Simulation summary

Task: estimate the RPBE on r²SCAN+rVV10 geometries result for a parallel-plate capacitor of wurtzite-type Al<sub>0.67</sub>Sc<sub>0.33</sub>N(0001) with both Mo(110) plates grounded (8 cation planes thick, ordered alloy with zigzag chains of the rarer cation, bcc Mo strained to fit the film, abrupt single-domain model, with W in place of the metal of the electrode's first plane at its top interface, polarized away from the top interface) (remark: not checked against measurements).
Answer: shift of the top interface's electron barrier from the unmodified interface's -0.05 eV